| formula | space group | method | result | observed |
|---|---|---|---|---|
| ScFe4Si2 | P42/mnm | PBEsol | a-axis length 6.794 Å; cell parameter along the c axis 3.705 Å | a = 6.947, c = 3.796 Å (ZrFe4Si2 type, X-ray diffraction) |
| marcasite-type RuN2 | - | HSE06 | DOS within ~0.2 eV of EF 0.216 states/eV per atom | - |